At the PBE+D3(BJ) level, ZrTiSeS5 in No. 6 shows a formation energy from the elements of -1.22 eV atom⁻¹.

According to MACE-MPA-0 (machine-learned potential), SrB4S7 in No. 31 has a formation energy from the elements of -0.72 eV atom⁻¹.

According to DFT (r2SCAN), marcasite FeTe2 in Pnnm has a formation energy from the elements of -0.07 eV atom⁻¹. In experiments on FeTe2 (Pnnm), the formation enthalpy is -17.2 kcal/mol, or -0.249 eV/atom (298 K).

At the DFT-PBEsol level, InAlO3 in No. 161 (remark: doubtful: it includes the strain energy of another functional's geometry) shows a formation energy from the elements of -2.36 eV atom⁻¹.

According to MACE-MPA-0 (machine-learned potential), Sn3SiGe8 in No. 157 has a formation energy from the elements of 0.05 eV atom⁻¹.

According to DFT (r2SCAN), PZT 50/50 in No. 99 has a formation energy from the elements of -2.63 eV atom⁻¹.

According to PBE+D3(BJ), a 2D form of NbMoS4 in No. 12 (1-layer-thick film) has a formation energy from the elements of -0.97 eV atom⁻¹.

At the PET-OMAD-S (machine-learned potential) level, VNbC2 in No. 174 shows a formation energy from the elements of -0.05 eV atom⁻¹.

According to DFT-PBE, Cs3TlPb4Br12 in Pm has a formation energy from the elements of -1.32 eV atom⁻¹.

At the DFT-PBEsol level, HfTiC in No. 160 shows a formation energy from the elements of -0.68 eV atom⁻¹.

At the AM05 level, orthorhombic nickel monosilicide in No. 62 (remark: doubtful: it includes the strain energy of another functional's geometry) shows a formation energy from the elements of -0.58 eV atom⁻¹. Experiment gives it a formation enthalpy of -20.6 kcal/mol (298 K).

According to DFT-PBE, Ba2ZrTiO6 in P4/mmm has a formation energy from the elements of -3.18 eV atom⁻¹.

At the DFT-PBEsol level, GaAlNAs in P3m1 (remark: doubtful: it includes the strain energy of another functional's geometry) shows a formation energy from the elements of -0.25 eV atom⁻¹.

At the DFT-PBEsol level, Sc2GeSiO7 in No. 8 shows a formation energy from the elements of -2.95 eV atom⁻¹.

According to rev-vdW-DF2, WMoSeTe3 in No. 11 has a formation energy from the elements of -0.26 eV atom⁻¹.

According to DFT-PBE, a 2D form of MoReS4 in No. 12 (1-layer-thick film) (remark: doubtful: it includes the strain energy of another functional's geometry) has a formation energy from the elements of -0.63 eV atom⁻¹.